compound	space group	method	result
Zr3RuRh2	P-3m1	PET-OMAD-S (machine-learned potential)	volume 17.1 Å³/atom
ScRu4Sn6	I-42m	GGA-PBEsol	lowest optical phonon at the zone centre (negative if imaginary) 28.94 cm⁻¹